Computed values

SrCa2MgAu4 in R-3m, #166, In(Mg) center, 1 in 4; r2SCAN; a 5.034 Å; c lattice constant 26.01 Å; average distance from the dopant site to its 8 nearest neighbors 3.133 Å; ΔV_atom/V_atom 0.232 %
V7Ru5 in Cmmm, #65, (010) surface plane, 6.3 Å film; HSE06; DOS within ~0.2 eV of E_F 0.650 states/eV per atom
BaMnAlIn2 in P4/mmm, #123; r2SCAN-L; mean atomic volume 25.1 Å³/atom
SrBe2N2 in I4/mcm, (100) surface, 5.6 Å film; HSE06; average nearest-neighbor distance 1.718 Å; slab thickness d between the centres of the outermost atoms 4.253 Å; minimum nearest-neighbour distance 1.492 Å